First-principles data

| crystal | symmetry | functional | remark | formation energy from the elements [eV atom⁻¹] |
|---|---|---|---|---|
| CuCeSeTe | R-3m | DFT (LDA) | doubtful: it includes the strain energy of another functional's geometry | -0.89 |
| Bi2ZnSr2 | Cmc21 | SevenNet-l3i5+D3(BJ) (machine-learned potential) | doubtful: it relaxed to a cell whose proportions differ from the given one's by over 8% | -0.67 |
| Al5CuTi2 | P4/mmm | DFT-PBEsol | - | -0.26 |
| Al6CuAg3 | P-3m1 | SevenNet-l3i5 (machine-learned potential) | - | -0.06 |
| Sn2Te3 | R-3m | r2SCAN+rVV10 | - | -0.24 |
| CuCsC2 | P42/mmc | r2SCAN+SOC | - | 0.16 |
| In5PtZr | P4/mmm | r2SCAN+SOC | - | -0.36 |
| AuCs4Br3 | Cmmm | vdW-DF-cx | - | -1.73 |